Q: What does DFT (PBEsol) give for MoW₅Fe₂S₈ (#1)?
A: The formation energy is -0.48 eV per atom.

Q: What does vdW-DF3-opt2 give for Ba₂Au₄AlGe₃ (#115) (remark: doubtful: it includes the strain energy of another functional's geometry)?
A: The formation energy is -0.56 eV per atom.

Q: What does vdW-DF3-opt1 give for YPdGa2 (Cmcm) (remark: doubtful: it includes the strain energy of another functional's geometry)?
A: The formation energy is -0.84 eV per atom.

Q: What does DFT (PBEsol) give for Ca2Bi2TeSe3Br2 (Cm)?
A: The formation energy is -1.16 eV per atom.